Within r²SCAN+rVV10, AgAc$_6$S$_5$ (P4/mmm) is found to have a magnetization M of 0.0 Bohr magnetons per atom.

Within r²SCAN+U, CuMnO3 (P-1) is found to have a ρ$_{calc}$ of 5.71 g cm⁻³ and a signed distance to the hull of all other phases (positive above) of 11 meV per atom.

Within r2SCAN, GaMnO$_3$ (Ibca) is found to have a shear modulus of 89 GPa and an elastic modulus (E) of 233 GPa.

Within r2SCAN, an interstitial hydrogen atom ($\mathrm{H_{i}}$) in zirconium diarsenide (ZrAs$_2$) (Pnma) (remark: in a cell of 24 atoms) is found to have a binding energy (BE) of one additional H atom of -1.10 eV and a change in cell volume induced by one extra hydrogen atom of 6.9 Å3.

GaNbGe (Cmcm) was studied in BEEF-vdW, where its atomic volume equals 17 Å^3/atom.

Al$_5$Ag$_3$S$_9$ (C2) was studied in r²SCAN+rVV10, where its ΔE$_f$ equals -0.9 eV/atom.

Within r2SCAN, MoO3 (Pmc21) (remark: no self-trapped carrier was found) is found to have an energy gain on self-trapping of an excess electron of 0.00 eV.

Within r2SCAN, the (010) surface of B$_2$CS (Pmc2$_1$) is found to have an ionization potential of 5.2 eV.

Ce2Ta2C3 (C2/m) was studied in r2SCAN, where its ΔE$_f$ equals -0.6 eV/atom.

Within HSE06, ordered Al$_2$PI$_{1.625}$Br$_{1.375}$ (P1) is found to have a theoretical E$_g$ (direct) of 3.33 eV.

Within GW (G₀W₀@r²SCAN), Li3InV2O8 (R3) (start: r²SCAN) is found to have a theoretical energy band gap of 5.8 eV.

CdGe$_2$O$_5$ (Pbam) was studied in r2SCAN, where its magnetization M equals 0.0 Bohr magnetons per atom.

Within r2SCAN, Pt$_8$La$_8$H (Cmm2) (no spin) is found to have a ΔE$_f$ of -1.2 eV/atom.

Within r2SCAN, PbZnO2 (P63mc) is found to have a shear modulus of 19 GPa and an elastic modulus (E) of 48 GPa.

Within RPBE, the (001) surface of Co3Pt (P2/m) (slab: large) is found to have a RPBE adsorption energy of O of 0.95 eV.

Cu$_4$PtCa (P$\bar{6}$m2) was studied in r2SCAN, where its magnetization M equals 0.0 Bohr magnetons per atom.